Computed values

tetragonal Ir1 Ru2 Zr3 in P4/mmm | HSE06 | density of states within about 0.4 eV of the Fermi level: 0.405 states/eV per atom
tetragonal Ag2 Hf1 Ti1 in P4mm, 1 + 1 superlattice | GGA-PBEsol (remark: doubtful: the average over energy may be far from the value at the Fermi level itself, and can even change the other way) | density of states within about 0.4 eV of the Fermi level: 0.533 states/eV per atom
cubic C1 Ti2 in Fd3̄m | MS-PBEl | density of states within about 0.4 eV of the Fermi level: 0.505 states/eV per atom
inverse Heusler Fe₂CoGe | OFR2 | density of states within about 0.4 eV of the Fermi level: 0.599 states/eV per atom | spin polarisation near the Fermi level: 1.49 % | largest spin moment on one atom: 2.677 μB
tetragonal Al4 Co1 Fe2 in I4/mmm | OFR2 (remark: doubtful: the average over energy may be far from the value at the Fermi level itself, and can even change the other way) | density of states within about 0.4 eV of the Fermi level: 0.743 states/eV per atom
L12 Ni₃Sn in Pm3̄m | LDA | density of states within about 0.4 eV of the Fermi level: 0.865 states/eV per atom
tetragonal Mo1 Rh1 Ru1 W1 in P4mm, 1 + 1 superlattice | TM | density of states within about 0.4 eV of the Fermi level: 0.763 states/eV per atom
Pd2AlSn in Pmc21, 1 + 1 superlattice | HSE06 | density of states within about 0.4 eV of the Fermi level: 0.228 states/eV per atom
tetragonal Co1 Fe1 Zr4 in I422 | GGA-PBEsol | density of states within about 0.4 eV of the Fermi level: 1.097 states/eV per atom
orthorhombic Co1 La1 Sr1 in Cmcm | r2SCAN+rVV10 | density of states within about 0.4 eV of the Fermi level: 1.208 states/eV per atom
trigonal Re2 S2 Se1 Te1 in P3m1 | rev-vdW-DF2 | density of states within about 0.4 eV of the Fermi level: 0.816 states/eV per atom
orthorhombic Au1 Co1 Cu1 Sn1 in Pmmm | HISS | density of states within about 0.4 eV of the Fermi level: 0.340 states/eV per atom
orthorhombic Cu1 La2 Pd2 in Cmmm | GGA-PBEsol | density of states within about 0.4 eV of the Fermi level: 0.701 states/eV per atom
L12 Ni₃Si | GGA-PBEsol | density of states within about 0.4 eV of the Fermi level: 0.627 states/eV per atom
Ti6SnGeN2 in C2/m, 2 + 2 superlattice | HSE06 | density of states within about 0.4 eV of the Fermi level: 0.422 states/eV per atom
Ni2SnSb in Amm2 | MVS | density of states within about 0.4 eV of the Fermi level: 0.462 states/eV per atom